First-principles data

crystal, space group, system, method, remark, result
Sc2HfRh9, P4/mmm, -, hybrid DFT (HSE06), -, mean density of states in a window of roughly ±0.4 eV centred on EF 0.589 states/eV per atom
cubic elpasolite Cs2KInCl6(110) surface, -, 7.7 Å film, PBEsol+D3(BJ), -, EA 2.8 eV
A15 V3Al, -, -, DFT (LDA), -, mean density of states in a window of roughly ±0.4 eV centred on EF 1.531 states/eV per atom
HfZrCN, P4mm, "neutral N-on-C antisite (next to 4 Hf and 2 Zr), 48-atom cell, from the pure elements", vdW-DF3-opt1, doubtful: it includes the strain energy of another functional's geometry, E_f -2.0 eV